crystal & system & functional & remark & result \\
\hline
amorphous SiO2 with 4.1 F atoms/nm² & band of the Si-F stretch of F bonded to Si (mixed with the motion of the slab's own bonds; 4 modes per cell), in-plane cell area of 1.5 nm² & PBEsol & not checked against measurements; one small patch, and a learned potential made the glass; rough, from few k-points & infrared intensity (per cell, summed over both in-plane directions) 530 km/mol \\
Si(100)-(2×1), with one OH and one H on each dimer, and every OH on the same side of the row & band of the antisymmetric deformation of CH3 bonded to N (the higher in wavenumber of 2 such; 3 modes per cell) at the reacting site after the step O-H* + Hf(NEtMe)4 → O-Hf(NEtMe)3* + HNEtMe, 1.2 nm² cell & r2SCAN+rVV10 & not checked against measurements; this method's intensities are noisy on Si and Ge, and weak ones by twofold or more; the product may have lower forms & infrared intensity (per cell, field normal to the surface) 5.8 km/mol \\